HSE06 hybrid DFT gives Rb$_{2}$HgTcCl$_{6}$ (C2/m, No. 12) a computed least direct gap of 2.49 eV.